DFT results

- Zn3S2Se [No. 36], (110) facet, slab thickness = 3.8 Å: PBEsol+D3(BJ) E_vac − E_CBM 3.24 eV
- SrS2O6, chlorine-for-sulfur substitution in a sheet, 7.14% Cl-doped: HISS E_vac − E_CBM 4.18 eV
- In4AlN2As3 [R3m], (11-20) surface, 7.8 Å film: r2SCAN+rVV10 E_vac − E_CBM 4.55 eV
- Cs2TlAs [No. 11], (010) facet, slab thickness = 7.5 Å: WC E_vac − E_CBM 1.78 eV